First-principles data

Q: What does HSE give for interstitial As at the Σ5 (210)[001] symmetric tilt grain boundary in diamond-cubic Si (charge state 0, one solute atom per 0.99 nm²) (remark: not checked against measurements)?
A: The energy change on moving the solute from an interstitial site in bulk Si to the most stable segregation site is -1.78 eV.